Computed values

Formula & Space group & Case & Functional & Remark & Result \\
\hline
AlN(10-10) surface terminated by one OH per top-layer Al and one H per top-layer N & - & reaction O-H* + SiH3(NiPr2) → O-SiH3* + HNiPr2 (first ligand exchange), 0.93 nm² cell & r²SCAN+rVV10 & - & length of the new Si-O bond in the product 1.62 Å \\
OsSi & Pm-3m & free-standing 1.46 nm thick (110) film, 7 atomic layers & r²SCAN & - & density of states at the Fermi level 0.341 states/(eV atom) \\
Cl on O's site in amorphous Ga-Zn oxide (Ga:Zn = 1:1) & - & at an O site originally bonded to Ga at 1.86 Å, Ga at 1.87 Å, Zn at 1.93 Å, Fermi level at the conduction band minimum, against ½Cl2 and ½O2 & HISS & a learned potential made the glass; not checked against measurements; one site in one model & formation energy (charge +1) 2.33 eV \\
MoOBr adsorbed on Si-terminated Mo5Si3(110) & - & - & RPBE//rev-vdW-DF2 & the same calculation in rev-vdW-DF2 missed its lab check & adsorption energy (negative if bound) -3.64 eV; formation energy (against Mo(s), HBr(g), H2O(g) and H2(g)) -0.97 eV \\
non-crystalline ZrO2 layer over a non-crystalline Al2O3 underlayer & - & Al atom (bonded to 4 O at 1.72 to 1.77 Å; 2.0 Å from the defect's centre; 1.1 Å into the amorphous Al2O3 from the interface) at an O vacancy (charge +2; 0.5 Å into the amorphous Al2O3 from the interface) in a stack & HSE06 ΔSCF & atoms' shifts narrowly missed their lab check; one small model of the interface; includes a wider rearrangement of the stack; the frozen core made Al's shifts 12% off in test molecules & core-level Al 2p binding-energy shift (relative to the mean line inside the amorphous Al2O3 without the defect) 0.06 eV \\
MgO & Fm-3m & Sc on Mg's site next to Ti on Mg's site, charge +1, spin 1, about C2v symmetry & PBEsol on HSE06 geometries & - & net spin on all the Mg atoms 0.07 electrons; net spin on all the O atoms 0.31 electrons; net spin on all the Sc atoms 0.21 electrons; net spin on all the Ti atoms 1.41 electrons \\
α-quartz SiO2 & P3221 & B on Si's site next to S on O's site, charge 0, spin 1/2, about C1 symmetry, nucleus: O with 2 Si at 1.61 to 1.62 Å, 2.96 Å from the atom with the most spin & PBEsol on HSE06 geometries & - & isotropic ¹⁷O hyperfine coupling a -0.59 MHz; axial ¹⁷O hyperfine coupling b (A∥ = a + 2b) -4.45 MHz; quadrupole coupling eQVzz/h of ¹⁷O -4.85 MHz; net spin on the atom (in its Voronoi cell) 0.026 electrons \\
Ta on 1L 1T-HfS2 (one adsorbed atom) & - & - & HSE06+D3(BJ)//r²SCAN+rVV10 & the same calculation in r2SCAN+rVV10 missed its lab check on metal adatoms & adsorption energy from the free atom (negative if bound) -5.201 eV \\
bare (0001) β-Si3N4 & - & F atom (in F3Si; bonded to Si, and to Si of the surface) of reacted SiF4 (split into F3Si (on N and Si) and F (on Si)), coverage 0.67 per nm² & HSE06 ΔSCF on r²SCAN+rVV10 geometries & not checked against measurements; the surface is metastable, as it has a lower form; other products may be lower & core-level F 1s binding-energy shift (relative to F bonded to Si in gaseous SiF4) 0.14 eV \\
V substituting for Si close to the interface of SiO2 with the polar 4H-SiC surfaces & - & 1.3 Å into the 4H-SiC from interface 2, the C face, (000-1), of 4H-SiC against SiO2, at a site bonded to 4 C & HSE06 & one site in one model & vertical level above valence band of 4H-SiC (charge +1 to 0) 1.35 eV; relaxation energy after the vertical transition (charge +1 to 0) 0.42 eV; vertical level above valence band of 4H-SiC (charge 0 to +1) 0.52 eV; relaxation energy after the vertical transition (charge 0 to +1) 0.42 eV; mass-weighted displacement ΔQ between the charge states (+1/0) 0.9 amu^½ Å \\
cubic yttrium oxide & #206 & Sc dopant on an Y site (Sc_{Y}), on the Y site with 6 O neighbours at a mean 2.28 Å, net spin 0 μB at charge 0 and 1 μB at charge -1 & HISS & such values missed their lab check & relaxation energy (charge 0, from the geometry of charge -1) 1.43 eV; Huang Rhys factor (charge 0, from the geometry of charge -1) 37; effective phonon energy (charge 0, along the 0/-1 configuration coordinate) 35 meV; effective phonon energy (charge -1, along the 0/-1 configuration coordinate) 34 meV \\
α-alumina & #167 & Y–Ga defect pair (Y_{Al}–Ga_{Al}), charge +1, spin 1/2, about C1 symmetry, nucleus: Ga with 5 O at 1.84 to 2.10 Å, part of the defect, 2.44 Å from the atom with the most spin & DD-PBE0 on HSE06 geometries & the isotropic part lacks core polarization & isotropic ⁶⁹Ga hyperfine coupling a -50.1 MHz; axial ⁶⁹Ga hyperfine coupling b (A∥ = a + 2b) 1.14 MHz \\
Ge–Si oxidation by HO2⁻(aq) in SiGe modeled as the Ge(OH)F2-SiH3 cluster & - & 3 further explicit waters, etchant at 1 mol/L, multistep oxidation & ωB97M-V/SMD//B3LYP-D4 & this method missed its lab check & Gibbs energy of the reactant complex relative to the separated reactants (25 °C) -12.5 kJ/mol; Gibbs energy of the first transition state relative to the separated reactants (Ge-O forms and 2 H transfers, 25 °C) 15.4 kJ/mol; Gibbs energy of the first intermediate relative to the separated reactants (adduct, 25 °C) 6.9 kJ/mol; Gibbs energy of the second intermediate relative to the separated reactants (with the bond broken and nothing in its place, 25 °C) -110.4 kJ/mol; Gibbs energy of the third transition state relative to the separated reactants (2 Ge-O bonds form and O-O breaks, 25 °C) -41.3 kJ/mol; Gibbs energy of the product complex relative to the separated reactants (25 °C) -511.9 kJ/mol \\
amorphous InGaZnO_x (In/Ga/Zn molar ratio 1/1/2) & - & Zn atom (with a share of the trapped electrons; neighbours O at 1.91, 1.95 and 2.02 Å; nearest metal In at 2.60 Å; 2.06 Å from the defect) at an O vacancy with one H 3.1 Å away (charge -1; as H on metal; the missing O was bonded to 2 Ga and 1 Zn; the metals nearest to the vacant site are In at 1.8 Å, Zn at 2.1 Å, Ga at 2.7 Å, In at 3.0 Å and Ga at 3.1 Å) & r²SCAN & such values missed their lab check; a learned potential made the glass; it may ionize in a larger cell; metals trap two of the electrons, and in HSE06 such forms are almost never as stable as charge +1 & quadrupole coupling C_Q of ⁶⁷Zn 23.6 MHz; field-gradient asymmetry η 0.34 \\
gas-phase abstraction reaction of Ga(C2H5)3 with NH2 to give Ga(CH3CH)(C2H5)2 and NH3 & - & - & r²SCAN-D4//ωB97X-D3(BJ) & the same calculation in ωB97M-V missed its lab check on activation energies & activation enthalpy at 298 K (from separated reactants, doublet path) -37.7 kJ/mol \\
adsorbate-free TiC(100) & - & ordered monolayer of the phosphonic acid C8H19O3P (R-PO(OH)2 → RPO3H* + ½ H2, R = octyl), 3.57 molecules per nm², 1 per cell & rev-vdW-DF2 & this kind of calculation missed its lab check; such tilts were far too large & tilt of the tails from the surface normal 52 degrees \\